At the HSE06-D3(BJ)//r2SCAN+rVV10 level, the ligand transfer F* + In(CH3)3 → CH3* + InF(CH3)2, which hands CH3 to a top Zn atom (originally bonded to 4 F and 1 O) on fluorinated wurtzite ZnO(10-10), with 11.9 F per nm² (1.34 nm² cell) (remark: not checked against measurements; the surface is metastable, as it has a lower form) shows a pre-reaction adsorption energy, negative for a bound state of -0.87 eV, an overall reaction energy, separated reactants to separated products of 0.32 eV, an energy of the adsorbed product state with respect to the separated reactants of -1.22 eV, a ΔE_des of the gaseous product of 1.55 eV and a reaction energy from the separated reactants to the separated products, in the surface's lowest form found of 0.23 eV.